* Ge3SnTe4 (space group R3m, #160): r2SCAN+rVV10 crystallographic density Dx 6.10 g/cm^3, energy relative to the most stable decomposition products 38 meV atom⁻¹, crystal binding energy relative to isolated atoms 3.29 eV/atom
* Ag16Cu8O32OsP7 (space group P1, #1): r²SCAN (remark: the magnetic order is undecided) largest atom-resolved magnetic moment 0.27 μ_B, μ_0M_s 0.01 T, energy by which FM order is favored over the best competing order 0.0 meV per magnetic atom
* BLaO6W (space group P21, #4), (001)-oriented surface: band alignment in G0W0 (on r2SCAN's bands) ionisation energy of the most stable surface (G₀W₀) 10.48 eV, E_vac − E_CBM (G_0W_0) 4.16 eV
* Ca7N9NbSi2 (space group P21/m, #11): r²SCAN volume 14.0 Å3/atom
* As3SbTe6 (space group Cm, #8): PBEsol enthalpy of formation -0.03 eV/atom
* GeOY (space group P4/nmm, #129): r²SCAN crystallographic density Dx 5.31 g/cm^3, energy relative to the most stable decomposition products 52 meV atom⁻¹, crystal binding energy relative to isolated atoms 5.94 eV/atom, Fermi-level density of states 0.19 per eV per atom
* KMg5Pt2 (space group Immm, #71), (011)-oriented surface: r2SCAN+rVV10 electron work function 2.70 eV
* BaCu2Zn3 (space group P6/mmm, #191), (11-20)-oriented surface: r2SCAN+rVV10 electron work function 3.29 eV
* Se4Sm2Sr (space group I-42d, #122): r2SCAN+rVV10 (remark: 4f moments left out) magnetization M 0.00 Bohr magnetons per atom
* Ga4Sb2SnTe (space group I-4, #82): a search for surface states (r2SCAN) (remark: may differ on a face or cut of like energy; a narrow gap among heavy atoms, without spin-orbit coupling) calculated total in-gap energy width of surface states 0.00 eV, calculated extent of occupied surface states into the band gap 0.00 eV, calculated energy depth to which empty surface states extend into the bandgap 0.00 eV
* La2IrCu3 (space group Pmmn): r²SCAN magnetization M 0.00 Bohr magnetons per atom
* BaMg4Ge2 (space group P42/mnm): PBEsol shear elastic modulus 30 GPa, Young modulus 74 GPa
* GdFeB4 (space group Pbam): r²SCAN largest atom-resolved magnetic moment 6.96 μ_B, μ_0M_s 1.09 T, magnitude of the spin polarisation of the Fermi-level density of states 21 %, energy by which FM order is favored over the best competing order -28 meV per magnetic atom
* Mn2O8V3 (space group C2/m, #12): r2SCAN+U crystallographic density Dx 4.55 g/cm^3, energy relative to the most stable decomposition products 27 meV atom⁻¹
* Ta3Ni7 (space group P-1), (-321) surface, no spin: r²SCAN electron work function 4.74 eV
* Al31P16Sb16Y (space group C2, #5): HSEsol magnetization M 0.00 Bohr magnetons per atom
* Mo8O10Zn (space group I41md, #109): r2SCAN+rVV10 compression modulus 239 GPa
* Ba2PtGa (space group R3m): r2SCAN+rVV10 compression modulus 16 GPa
* BiSb2Te4 (space group R-3m, #166): r2SCAN+rVV10 enthalpy of formation -0.10 eV/atom
* Sr7PbW16O48 (space group C2/m): r2SCAN+U compression modulus 98 GPa
* CrN32Zr31 (space group Pm-3m, #221): PBEsol (remark: the magnetic order is undecided) magnetization M 0.03 Bohr magnetons per atom
* SrZnB2O5 (space group P-1): r²SCAN enthalpy of formation -2.56 eV/atom
* Ni4Sc5Si6 (space group Immm, #71), He in an interstitial position (He_{i}): r²SCAN Eb of one added He atom -1.75 eV, relaxation volume Ω_rel of an interstitial helium atom 4.5 Å^3, change in total magnetization of the cell upon insertion of one He atom 0.00 μ_B
* Cd3S2Te (space group Fdd2, #43), gap: HSE06, wavelength: 589, thickness: 500: r2SCAN+rVV10 with independent particles and HSE06's gap, at long wavelengths n(0) (IPA) 2.46, Δn(ω→0) in the IPA 0.006